Q: What does r²SCAN+SOC give for the Ti3MoRu2 (101) surface (space group P4/mmm) (t_film = 11.6 Å)?
A: The WF is 3.77 eV.

Task: estimate the hybrid DFT (HSE06) result for the (100) surface of CaAg2Zn2 (space group I4/mmm) (4.1 Å film) (remark: doubtful).
Answer: DOS near EF (about ±0.2 eV) 0.326 states/eV per atom

Task: estimate the optB86b-vdW result for the La3Ru2Cu4 (110) surface (space group C2/m) (t_film = 7.8 Å).
Answer: WF 3.31 eV

Q: What does MACE-MPA-0+D3(BJ) (machine-learned potential) give for the ordered GaP0.6As0.4 (100) surface (space group Imm2) (t_film = 5.9 Å)?
A: The surface energy per unit area is 0.93 J m-2.